Calculated properties

1. amorphous In-Zn mixed oxide with a molar In-to-Zn ratio of 1:1, Zn atom (neighbours O at 1.88, 1.92 and 1.95 Å; H at 1.67 Å; nearest metal Zn at 2.96 Å; 1.67 Å from the defect) at interstitial H (charge -1; as H on metal; nearest metals Zn at 1.7 Å, In at 1.8 Å, In at 3.1 Å, Zn at 3.1 Å and In at 3.3 Å): HSE06 on r2SCAN geometries (remark: such values missed their lab check; a learned potential made the glass; usually not the lowest form at this charge; includes a lasting rearrangement of the glass) electric quadrupole interaction constant C_Q(⁶⁷Zn) 15.2 MHz, quadrupolar asymmetry parameter η_Q 0.23
2. SiH2I2(a) → SiH2I(a) + I(a) on the Si-terminated (111) face of TiSi2, Strukturbericht C54: harmonic transition-state theory on rev-vdW-DF2 (remark: this method missed its lab check on barriers; a pose with a barely broken bond is lower; it probably has a faster way to split) log10(k_1/s⁻¹), forward step, T = 200 °C 9.0, log10(k_1/s⁻¹), forward step, T = 300 °C 9.6, log10(k_1/s⁻¹), forward step, T = 400 °C 10.1